Simulation summary

Task: estimate the r²SCAN result for Ba₂Au₆AlGe (Immm, #71).
Answer: V/N 25.2 Å^3/atom

Task: estimate the r²SCAN result for Sr₂PdZn₃Sn₄ (P4̄m2, #115).
Answer: V/N 24.1 Å^3/atom

Q: What does r²SCAN give for PtAu₂ (R3̄m, #166)?
A: The V/N is 16.7 Å^3/atom.

Q: What does r²SCAN give for Na₄BiInO₆ (C2, #5)?
A: The V/N is 12.6 Å^3/atom.

Task: estimate the r²SCAN result for CeCuNpS4 (P21/m).
Answer: V/N 21.0 Å^3/atom

Task: estimate the r²SCAN result for Ta₅Cr₄Rh (P4/mmm, #123).
Answer: V/N 15.0 Å^3/atom

Task: estimate the r2SCAN+rVV10 result for Sr2AgP (R-3m).
Answer: V/N 32.3 Å^3/atom

Task: estimate the r2SCAN+rVV10 result for Ba₂BiPaS₆ (C2/m, #12).
Answer: V/N 28.2 Å^3/atom